First-principles data

| compound | space group | system | theory | result |
|---|---|---|---|---|
| fluorite-type CoSi2 | Fm-3m | +0.8% biaxial strain in the (001) plane | rev-vdW-DF2 | lowest Γ-point phonon frequency excluding acoustic modes (imaginary reported as negative) 318.3 1/cm |
| TaWCN | #156 | - | PET-OMAD-S (machine-learned potential) | lowest Γ-point phonon frequency excluding acoustic modes (imaginary reported as negative) 124.1 1/cm |
| InGaS2 | P4/mmm | - | PW91 | lowest Γ-point phonon frequency excluding acoustic modes (imaginary reported as negative) 54.12 1/cm |
| Zr₃Al | #223 | - | DFT (PBEsol) | lowest Γ-point phonon frequency excluding acoustic modes (imaginary reported as negative) 122.2 1/cm |
| ordered In₀.₅Al₀.₅As₀.₅Sb₀.₅ | #25 | constrained to the GaAlAsSb lattice | DFT (PBEsol) | lowest Γ-point phonon frequency excluding acoustic modes (imaginary reported as negative) 28.50 1/cm |
| WCo₂ | #164 | constrained to the WMo₂ lattice | PET-OMat-S (machine-learned potential) | lowest Γ-point phonon frequency excluding acoustic modes (imaginary reported as negative) 60.51 1/cm |
| ScLuO₃ | #156 | - | DFT (PBE) | lowest Γ-point phonon frequency excluding acoustic modes (imaginary reported as negative) 141.5 1/cm; average high-frequency dielectric constant 4.697 |
| LuYSi2O7 | C2/c | - | SevenNet-l3i5 (machine-learned potential) | lowest Γ-point phonon frequency excluding acoustic modes (imaginary reported as negative) 60.59 1/cm |